DD-PBE0 on HSE06 geometries predicts that a complex of a substitutional O dopant and a substitutional N dopant in diamond (carbon) (charge 0, spin 1/2, about Cs symmetry, nucleus: C with 4 C at 1.54 to 1.55 Å, 2.51 Å from the atom with the most spin, mean of 2 alike) has an isotropic ¹³C hyperfine coupling a of 15.0 MHz, an axial ¹³C hyperfine coupling b (A∥ = a + 2b) of 1.43 MHz and a net spin on the atom (in its Voronoi cell) of 0.011 electrons.

PBEsol on HSE06 geometries gives a complex of F at an interstitial site and a substitutional vanadium impurity at the Si site in 4H-silicon carbide (4H polytype, charge -2, spin 1, on the hexagonal site of Si, about Cs symmetry, nucleus: C with 3 Si at 1.83 to 1.84 Å and 1 V at 2.03 Å, 2.03 Å from the atom with the most spin) an isotropic ¹³C hyperfine coupling a of -10.5 MHz, an axial ¹³C hyperfine coupling b (A∥ = a + 2b) of 0.89 MHz and a net spin on the atom (in its Voronoi cell) of 0.025 electrons.